{"formula": "CsSiTe3", "sg": "P-1", "xc": "PBEsol", "lowest optical phonon at the zone centre (negative if imaginary) [cm⁻¹]": 37.49}
{"formula": "Zn4STe3", "sg": "R3m", "xc": "PBEsol", "lowest optical phonon at the zone centre (negative if imaginary) [cm⁻¹]": 34.58, "mean lattice thermal conductivity at 300 K [W/(m K)]": 7.060, "lattice thermal conductivity across the c axis at 300 K [W/(m K)]": 7.069, "lattice thermal conductivity along the c axis at 300 K [W/(m K)]": 7.042, "mean lattice thermal conductivity at 300 K with a single isotope of each element [W/(m K)]": 7.251}
{"formula": "PtAuAg2", "sg": "R3m", "xc": "MACE-MPA-0 (machine-learned potential)", "lowest optical phonon at the zone centre (negative if imaginary) [cm⁻¹]": 43.01}
{"formula": "CsRbHOCl", "sg": "P1", "case": "(001) biaxial strain, ε = +0.75%", "xc": "r²SCAN", "lowest optical phonon at the zone centre (negative if imaginary) [cm⁻¹]": 30.37}